DFT results

Calculations on orthorhombic BaRuO4 (#62) with r2SCAN yield a largest atomic magnetic moment of 0.79 μB, a saturation magnetisation μ_0M_s of 0.00 T and a magnetic energy difference ΔE = E_other − E_FM (lowest-energy other order) of -12 meV per magnetic atom.